Formula	Symmetry	Method	Remark	Average first-shell bond length around the Ge site [angstrom]
Ge3 O8 Zr1	#8	PBE	doubtful: the result may have an error that comes from the set-up or the analysis	1.918
MnNbGe2	P21	PBEsol	-	2.808
Al8C3Ge3	C2/m	PBEsol	-	2.524
PtNi3Ge4 (platinum nickel germanide)	#6	PBEsol	-	2.537